| Compound | Symmetry | System | Functional | Remark | Electron affinity (EA) [eV] |
|---|---|---|---|---|---|
| Te2Se | R3m | atomically thin sheet, 2-layer | DFT-LDA | doubtful | 5.42 |
| LiDySe2(11-20) surface | R-3m | 4.0 Å slab | EV93 | - | 4.58 |
| HfTiS2Se2 | C2/m | atomically thin sheet, 2-layer | SCAN+rVV10 | - | 5.54 |
| RbNa2SbO4(100) surface | I-42m | 11.9 Å slab | r2SCAN+D3(BJ)-ATM | - | 3.58 |
| Sr2CeO4 | Pbam | (010) surface, 5.1 Å film | DFT (PBEsol) | - | 1.85 |
| CaMgGe | P4/nmm | (001) surface, 14.6 Å film | BEEF-vdW | - | 2.40 |
| In2W3O12 | Pbcn | (100) surface, 13.5 Å film | r2SCAN meta-GGA | - | 3.99 |
| LiNbO2 | R3m | (11-20) surface, 8.7 Å film | r2SCAN+D3(BJ) | - | 2.67 |
| β-barium hexafluorozirconate(110) surface | - | 12.6 Å slab | r2SCAN+D3(BJ)-ATM | - | 1.89 |
| MgCdSSe(010) surface | Pmc21 | 7.2 Å slab | r2SCAN+D4 | - | 3.92 |
| Ga5N2PAs2 | R3m | (11-20) surface, 5.5 Å film | HSE06 hybrid DFT | doubtful: the cell's symmetry or starting geometry may have kept it from a lower structure | 4.28 |
| FeBi2HfO6(010) surface | P21/c | 9.0 Å slab | HSE06 hybrid DFT | - | 2.74 |